Simulation summary

Q: What does r²SCAN+rVV10 give for LaPt2(100) grown on Cu(100)?
A: The interface separation energy is 2.86 J/m2, the minimum atom–atom distance between film and substrate is 2.52 Å and the contact potential difference Φ(LaPt2) − Φ(Cu) is -0.594 eV.